Simulation summary

SrTiO3 with an amorphous structure, reaction Sr-O + H2O → Sr-OH + H-O of one molecule with one Sr-O bond, at one 2.76 Å bond picked for a low transition state, with the attacked Sr bonded to 7 O, and the leaving O to 2 Ti and 2 Sr at angles of 93°, 95° and 135° to the bond, in the product by r2SCAN+rVV10 (remark: a learned potential made the glass; other bonds change too; the attacked bond doesn't fully break) → Bader charge of the attacked Sr 1.65 e, Bader charge of the leaving O -1.39 e, Bader charge of the molecule's O -1.37 e, Bader charge of the transferred H 0.62 e